First-principles data

| crystal | symmetry | system | functional | energy relative to the unstrained cell [meV/atom] | uniaxial stress, positive in tension [GPa] |
|---|---|---|---|---|---|
| ScGaB2N4 | Amm2 | uniaxial strain ∥ [010]: +1% | AM05 | 0.894 | 3.380 |